| crystal | symmetry | case | functional | remark | result | measured |
|---|---|---|---|---|---|---|
| tetragonal AlTi4N5 | I4/mmm | (0 0 1) surface | r²SCAN | - | surface energy 1.50 J/m² | - |
| CoNiBe2 | P4/mmm | (110) surface, no spin | r²SCAN | - | work function 5.05 eV | - |
| hexagonal BaCuAg | P-6m2 | spin-orbit: if heavy | r²SCAN | - | resistivity at 300 K of a square wire 8 nm wide in r2SCAN, with any correction for spin-orbit coupling 28.0 μΩ cm | - |
| rhombohedral indium hydroxide (In(OH)3) | R-3 | carriers: electrons | HSE | - | least vertical distance from the electrons' band to the next, near its edge, in HSE06, up to 5 eV 4.29 eV | - |
| hexagonal Be4TeO7 | P63mc | - | HSE | - | calculated least direct gap 4.65 eV; calculated band gap with spin-orbit coupling 4.66 eV | - |
| trigonal Zr5C4Cl2 | P-3m1 | - | r²SCAN | - | formation energy -1.32 eV per atom | - |
| rhombohedral NiCoO3 | R-3 | - | r2SCAN+U | - | density 6.21 g/cm³; energy above competing phases 63 meV/atom; states at Fermi level 0.31 per eV per atom | - |
| tetragonal chromium(II) fluoride (CrF2) | P42/mnm | - | HSE | - | formation energy -2.77 eV per atom | CrF2 (P21/c): formation enthalpy = -778 kJ/mol, or -2.688 eV/atom (298 K) |
| monoclinic Sr3La2Al2O7(O2)2 | C2/c | - | r²SCAN | - | bulk modulus 134 GPa | - |
| cubic Dy12Pb3SnB4 | Im-3m | - | r2SCAN, with independent particles | - | film's extinction coefficient k at 365 nm 3.26; film's refractive index n at 365 nm 3.33 | - |
| trigonal GaSiCN | P3m1 | - | DD-r2SCANH with spin-orbit coupling | - | calculated band gap 4.52 eV | - |
| cubic Gd3YO6 | Ia-3 | - | HSE | - | calculated band gap 5.28 eV | - |
| orthorhombic GaSe2 | Pnnm | - | vdW-DF-cx | - | formation energy -0.39 eV per atom | - |
| Ga2V3O8 | C2/c | - | r2SCAN+U | - | bulk modulus 169 GPa | - |
| orthorhombic Pt2ZnGa2Ge | Pnma | - | r²SCAN | - | formation energy -0.52 eV per atom | - |
| triclinic Ca2Bi2O5 | P-1 | - | r²SCAN | - | formation energy -2.17 eV per atom | - |
| orthorhombic Mn2InO5 | Pbam | - | r2SCAN+U | - | density 5.89 g/cm³; energy above competing phases 6 meV/atom | - |
| triclinic Mg2Zn3O8H8Br4Cl2 | P-1 | - | r2SCAN+rVV10 with independent particles and HSE06's gap | - | spread of the onset of absorption between polarisations 2.71 eV; electronic permittivity by independent particles 3.80; limiting solar efficiency of a film 500 nm thick 3.0 % | - |
| rhombohedral MgWMoN4 | R3m | (01-15) surface | r²SCAN | may be polar | surface energy 2.89 J/m² | - |
| Ba2HfTe4 | Pbam | - | r2SCAN+rVV10 | - | bulk modulus 35 GPa | - |
| cubic Sr2HgSn | Fm-3m | - | r²SCAN | - | formation energy -0.74 eV per atom | - |
| rhombohedral Sb3AsO6 | R-3m | (01-11) surface | r2SCAN+rVV10 | - | surface energy 0.27 J/m² | - |
| cubic Y3InN | Pm-3m | - | r²SCAN | - | phonon-limited resistivity at 300 K along the best direction in r2SCAN, with any correction for spin-orbit coupling 24.85 μΩ cm | - |
| tetragonal Cd5OS4 | I-4m2 | - | r²SCAN | - | magnetic moment 0.00 μB per atom | - |